Simulation summary

MACE-MPA-0 (machine-learned potential) run on orthorhombic Li8SnGeO8 [Amm2, No. 38] finished: E_form = -2.04 eV atom⁻¹
PET-OMat-S (machine-learned potential) run on (010) orthorhombic Ag2CrGaF8 surface [Cmmm, No. 65], d_slab = 11.4 Å finished: E_surf = 0.09 J m-2
r2SCAN meta-GGA run on MnFe2Ni [R-3m], (11-20) surface, 6.1 Å film (remark: doubtful) finished: workfunction = 3.89 eV
HSE06 hybrid DFT run on Zr4PtCu, (100) surface slab, thickness of about 10 Å, with substitution of the outermost Zr by Ti finished: workfunction = 3.62 eV
HSE06 hybrid DFT run on (001) orthorhombic Mg8PdAu2 surface [Immm, No. 71], d_slab = 6.2 Å (remark: doubtful: it includes the strain energy of another functional's geometry) finished: E_surf = 0.91 J m-2
optB88-vdW run on triclinic TaMo3Se4Te4 [P1, No. 1], neutral Te self-interstitial (Te_i), 24-atom supercell (remark: doubtful: the cells may differ in a second way, such as a distortion that only some of them made, so their differences needn't come from the stated change) finished: D(E) averaged from about 0.4 eV below to about 0.4 eV above EF = 0.257 states/eV per atom
HSE06 hybrid DFT run on monoclinic In3GaAl4P8 [Pm, No. 6], neutral P vacancy (V_P) (site 3 of 8), 32-atom supercell, elemental reference states (remark: doubtful: it includes the strain energy of another functional's geometry) finished: ΔEf = 3.37 eV
rigid-ion Morse (force field) run on monoclinic Ca2SnSiO6 [C2/m, No. 12] finished: bulk elastic modulus = 173 GPa
rVV10 run on orthorhombic ZrSnSe4 [Cmc2_1, No. 36] finished: calculated min. direct gap = 0.391 eV
TM run on (11-20) hexagonal SrPdP surface [P6_3/mmc, No. 194], d_slab = 4.1 Å (remark: doubtful: it includes the strain energy of another functional's geometry) finished: E_surf = 1.17 J m-2
r²SCAN+D4 run on trigonal La2H2Cl3I [P3m1, No. 156], S at the Cl position (S_Cl) (site 2 of 3), 1/12 substitution finished: M_tot per cell = 1 μ_B, largest local spin magnetic moment μ_spin = 0.728 μ_B
vdW-DF2 run on (100) tetragonal Rb2NiCl5 surface [I4mm, No. 107], d_slab = 10.5 Å (remark: doubtful: it includes the strain energy of another functional's geometry) finished: E_surf = 0.22 J m-2